Calculated properties

4H-SiC (P63mc) with Ga on 6.25% of the C sites (3.0×10²¹ cm⁻³), periodic array of neutral dopants, site beside 4 Si (hexagonal), at the undoped r2SCAN lattice, site symmetry 3m, no spin-orbit coupling / LAK on r2SCAN geometries (remark: not checked against measurements; another form is close in energy, and other methods may prefer it; one dopant per cell can't show mixed charge states) / number of free carriers per dopant in the host's bands 0.00
a-InGaZnO4 (low density, 5.24 g/cc), Zn atom (with a share of the trapped electrons; neighbours O at 2.02, 2.03 and 2.07 Å; nearest metal Ga at 2.63 Å; 1.59 Å from the defect) at an O vacancy holding one H (charge -1; as H on metal; the missing O was bonded to 1 Ga and 2 Zn; nearest metals Zn at 1.3 Å, Zn at 1.6 Å, Ga at 1.7 Å, In at 3.1 Å and Zn at 3.5 Å) / LAK ΔSCF on r2SCAN geometries (remark: not checked against measurements; a learned potential made the glass; metals trap two of the electrons, and in HSE06 such forms are almost never as stable as charge +1; without the cell's charged background, about 0.2 eV higher per unit of positive charge) / core-level Zn 2p binding-energy shift (relative to its element's mean in the defect-free film) -0.03 eV
Pd adatom on free-standing single-layer 1H-MoS2 with a 21.8° tilt boundary of 5- and 7-fold rings containing S-S bonds / rev-vdW-DF2 on r2SCAN+rVV10 geometries (remark: not checked against measurements; assumes that the spin changes freely; leaving the opening costs more) / barrier to pass through the sheet from its deepest site 1.10 eV
gaseous IrOCl3, name: trichlorooxoiridium / binary-encounter-Bethe (BEB) theory on Hartree-Fock orbitals with an ωB97M-V threshold (remark: not checked against measurements; Hartree-Fock's electronic state may differ from DFT's) / total electron-impact ionization cross section at 12 eV 0.359 Å² / total electron-impact ionization cross section at 15 eV 1.45 Å² / total electron-impact ionization cross section at 20 eV 4.51 Å² / total electron-impact ionization cross section at 30 eV 9.19 Å² / total electron-impact ionization cross section at 50 eV 13.3 Å² / total electron-impact ionization cross section at 70 eV 14.3 Å²
gas-phase fragmentation of RuH2(PF3)4 into separated RuH2(PF3)3⁺ (isomerized) and PF3⁻ ions by inelastic electron scattering / PBE0-D3(BJ)//ωB97X-D3(BJ) (remark: not checked against measurements) / thermochemical threshold energy at 0 K 10.19 eV
gas-phase dissociation TeEtCl → TeCl + C2H5 / PBE0-D3(BJ)//ωB97X-D3(BJ) (remark: not checked against measurements) / bond dissociation energy at 0 K 2.14 eV
clean (100) surface of TiN, reaction Ru(chd)(CO)3 → C9H7O3Ru* + H* (by C-H scission, on the surface's metal atoms; Ru(chd)(CO)3 = tricarbonyl(1,3-cyclohexadiene)ruthenium) at a full inhibitor layer of butanal (bound by butanal → C4H7O* + ½ H2; 5.6 per nm²), less one molecule per cell,, 1.78 nm² surface unit cell / r2SCAN+rVV10 (remark: not checked against measurements; a product has no bond to the surface, and might desorb) / reaction energy (from the separated reactants to the adsorbed products) 1.32 eV
BeSe (F-43m), extrinsic SF on (111) / PBEsol on r2SCAN geometries (remark: not checked against measurements) / fault energy 22.1 mJ/m²
Bi on B's site in free-standing monolayer h-BN / HSE06 / most stable charge with Fermi level in mid gap 0.00 e / highest stable charge 0.00 e / lowest stable charge -1 e
H-covered InP(001)-2×2, neutral Te atom on P's site, one H on each dimer, 1.39 nm² cell / r2SCAN+rVV10 (remark: includes a rearrangement of the surface) / mean length of the Te atom's bonds to the host (in the top atomic layer (a covered site)) 2.91 Å
zinc-blende GaAs (F-43m), Re on Ga's site, net spin 1 μB at charge +1 and 0 μB at charge 0 / HSE06 (remark: such energies were too low in their lab check) / vertical emission energy if radiative (electron capture at charge +1) 1.00 eV / vertical photoionization energy (electron release from charge 0) 1.15 eV / vertical emission energy if radiative (hole capture at charge 0) 0.20 eV / vertical photoionization energy (hole release from charge +1) 0.35 eV
α-cristobalite SiO2(101) with a single-silanol density of 4.9 nm⁻², band of the bend of OH bonded to Hf and Zr (mixed with the Hf-O stretch of OH bonded to Hf and Zr; the lower in wavenumber of 2 such; one mode per cell) at the reacting site after the step Hf-O-H* + ZrCl4 → Hf-O-ZrCl3* + HCl (earlier: HfCl4 binds at O-H and loses Cl as HCl, then H2O replaces the grafted group's Cl with OH, releasing HCl (three times)), 1.6 nm² supercell / rev-vdW-DF2 (remark: such values missed their lab check in r2SCAN+rVV10; the product may have lower forms) / harmonic wavenumber 461 cm-1
Si(111), with one CH3 on each top Si atom, recoil ejection of Si(CH3) from the surface, kick along the outward normal to the group Si(CH3) as a whole, which has 3 Si-Si bonds to the surface and whose Si lies 2.30 Å below the highest atom, 1.15 nm² cell at 0 K, one trajectory after a recoil of 8.971 eV / r2SCAN molecular dynamics / gain in potential energy (at 8.43 fs) 0.96 eV / gain in potential energy (at 17.26 fs) 2.86 eV / gain in potential energy (at 29.26 fs) 5.09 eV / gain in potential energy (at 44.26 fs) 6.81 eV / gain in potential energy (at 65.26 fs) 6.98 eV / gain in potential energy (at 90.76 fs) 7.72 eV
borophosphosilicate glass with three B and two P to 14 Si (modelled as Si28B6P4O75), reaction P-O + NH3 → P-NH2 + H-O of one molecule with one P-O bond, lowest found in a search over such bonds / r2SCAN on r2SCAN+rVV10 geometries (remark: the same calculation in r2SCAN+rVV10 missed its lab check on reaction energies; the glass is a bond-switching model) / reaction energy (from the free gas and the empty glass, negative if favourable) -0.45 eV
gas-phase dissociative electron attachment e⁻ + Ti(allyl)Cl3 → Ti(allyl)Cl2 + Cl⁻ / B2GP-PLYP-D3(BJ)//ωB97X-D3(BJ) (remark: not checked against measurements) / thermochemical threshold energy at 0 K 0.20 eV
AlN (F-43m), P_N at the ISF on the (111) plane, net charge 0, measured from its energy on the bulk site / PBEsol on rescaled r2SCAN geometries (VASP) (remark: not checked against measurements) / site energy (0.3 Å from the fault's middle towards the anion face, in hexagonal stacking) 0.210 eV / site energy (2.2 Å from the fault's middle towards the cation face, in hexagonal stacking) 0.122 eV / site energy (4.7 Å from the fault's middle towards the cation face, in cubic stacking) -0.043 eV
gaseous trichlorosilane (SiHCl3), Si atom (bonded to H and 3 Cl), molecule in isolation / HSE06 ΔSCF on r2SCAN+rVV10 geometries / core-level Si 2p3/2 binding energy (from the vacuum level, calibrated to one measured line) 109.61 eV / core-level Si 2p3/2 binding-energy shift (relative to Si bonded to 4 H in gaseous SiH4) 2.51 eV
(100)-oriented HfF4 surface, reaction Hf(acnac)* + 3 F* → Hf vacancy + HfF3(acnac)(g) (acnac = 4-iminopent-2-en-2-olate) at a top Hf atom (originally bonded to 6 F), surface unit cell of 1.52 nm² / rev-vdW-DF2//r2SCAN+rVV10 (remark: not checked against measurements) / desorption energy of the etch product 3.49 eV
aqueous cleavage of the Si-O bond of Si(CH3)(OH)2-OSiH3 (a cluster model of a low-k organosilicate) by HF with acetic acid, 3 additional explicit water molecules, 1 M preassociated etchant, alternative associative pathway, not the lowest path found / ωB97M-V/SMD//B3LYP-D4 (remark: this method missed its lab check) / Gibbs energy barrier at 25 °C (largest rise from the reactants or any minimum reached first) 59.0 kJ/mol
the reaction Al(CH3)Cl2* → Al(CH3)Cl* + Cl* on Mo(111) / harmonic transition-state theory on RPBE//rev-vdW-DF2 / log10 of the forward rate constant in s⁻¹ (200 °C) 8.6 / log10 of the forward rate constant in s⁻¹ (300 °C) 9.3 / log10 of the forward rate constant in s⁻¹ (400 °C) 9.7 / log10 of the backward rate constant in s⁻¹ (300 °C, per site at unit coverages) 8.0 / log10 of the reaction probability per collision from the gas (300 °C) 0.0
VHfP (Pnma), r2SCAN-optimized geometry with lattice parameters b < a < c / HSE06 / ballistic conductance per area (across the (111) plane) 0.272 ×10¹⁵ S/m²
thermal ALD of NiAl on Al/Ni-terminated NiAl(110) from Ni(acac)2, then Al(CH3)2Cl, then H2, doses: 10 Pa for 2 s then 100 Pa for 10 s then 100 Pa for 10 s, with 5 s purges, acac: acetylacetonate / a mean-field microkinetic model on r2SCAN+rVV10//rev-vdW-DF2 (worse than guessing on published processes) (remark: this model missed its lab check; the model has no sink for the precursor's carbon, so any that stays limits growth; saturation is unsure, as dense layers rebuild the surface; the cycles deposit an excess of the co-reactant's metal, with solid Al2O3 favoured; the co-reactant alone keeps depositing its own metal) / net Al growth per cycle (400 °C) 9.6 atoms/nm² / net Ni growth per cycle (400 °C) 0.13 atoms/nm²
gaseous MoCpCl(CO)2, name: dicarbonylchloro(cyclopentadienyl)molybdenum / r2SCAN-D4//ωB97X-D3(BJ) (remark: not checked against measurements; a ground state's spin is unsure) / vertical ionization energy 7.38 eV / adiabatic ionization energy 7.16 eV / vertical electron affinity 1.90 eV / adiabatic electron affinity 2.26 eV
reaction Al(Me-amd)(CH3)2* → Al(Me-amd)(CH3)* + CH3* on Rh(111), Me-amd: N,N'-dimethylacetamidinate / optB88-vdW//rev-vdW-DF2 (remark: the same calculation in rev-vdW-DF2 missed its lab check) / activation barrier from the adsorbed reactant 0.28 eV / energy of the transition state relative to the gas-phase reactant -2.21 eV